First-principles data

| Crystal | Space group | Method | Result |
|---|---|---|---|
| TeS2 | #5 | r²SCAN | r2SCAN gap without SOC 1.34 eV |
| Al3Ni2V | #123 | r²SCAN | R(450 nm) 50 %; R(550 nm) 54 %; R(633 nm) 57 %; R(650 nm) 58 % |